First-principles data

Rb4SeTe [R-3m] by LDA → average ε∞ 3.544, zero-frequency electronic refractive index (directional average) 1.883, linear birefringence (e-ray index minus o-ray index) 0.002, lowest ω_opt(Γ) (< 0 if imaginary) 34.19 cm^-1
RbAlBr3Cl3 [P1] by PBEsol → average ε∞ 2.834, zero-frequency electronic refractive index (directional average) 1.683
BeCd2Zn2Se5 [Imm2] by PBEsol (remark: doubtful) → average ε∞ 7.381, zero-frequency electronic refractive index (directional average) 2.717
BaAlSnH [P3m1] by PBEsol (remark: doubtful) → average ε∞ 16.09, zero-frequency electronic refractive index (directional average) 4.011